Calculated properties

| Formula | Symmetry | System | Theory | Remark | Result |
|---|---|---|---|---|---|
| spinel MnRh2O4 | - | +6.75% shear strain between [001] and [110] | r2SCAN | doubtful: differences from other cells or methods may come from unequal k-meshes, smearings or other settings | largest spin moment on one atom 3.927 μB |
| Cu2TlSe2O10 | C2/m | - | r2SCAN | - | largest spin moment on one atom 0.377 μB |
| orthorhombic CrIrSi | Pnma | - | PBE | - | largest spin moment on one atom 2.740 μB |
| zircon-type GdVO4 | - | -2% biaxial strain in the (001) plane | PBE | - | largest spin moment on one atom 6.775 μB; energy relative to the unstrained cell 8.439 meV/atom; mean in-plane stress, positive in tension -4.702 GPa |
| rhombohedral La2FeAlO6 | R-3 | +1.6% biaxial strain in the (0001) plane, other dimensions held | PBE | - | largest spin moment on one atom 3.994 μB |
| orthorhombic KBa3V4O12 | Pmmm | - | r2SCAN | - | largest spin moment on one atom 1.170 μB |
| monoclinic ordered Mg0.5Cd0.5CoO2 | Pm | - | PBEsol | - | largest spin moment on one atom 2.508 μB |
| AgAuNi2F6 | Cmcm | - | PBE+U | - | largest spin moment on one atom 1.830 μB |
| CeH3O3 | P63/m | - | PBE | - | largest spin moment on one atom 0.971 μB |
| Fe3AsO7 | R3m | - | PBE+U | - | largest spin moment on one atom 4.260 μB |
| orthorhombic PdNiAg2 | Pmmm | - | RPBE | - | largest spin moment on one atom 0.458 μB |
| orthorhombic NiVAlO4 | Imma | - | r2SCAN | - | largest spin moment on one atom 1.770 μB |
| tetragonal Ba2FeNbO6 | P4/mmm | P4/mmm order with 33% unlike pairs | HSE06 | not the ground state | largest spin moment on one atom 4.214 μB |
| Ba2YNi3O7 | Pmmm | - | PBE+U | - | largest spin moment on one atom 1.690 μB |
| MnCoOS | Cm | - | PBE | - | largest spin moment on one atom 4.060 μB |
| Rb3Fe2O4 | Fdd2 | - | r2SCAN | - | largest spin moment on one atom 3.940 μB |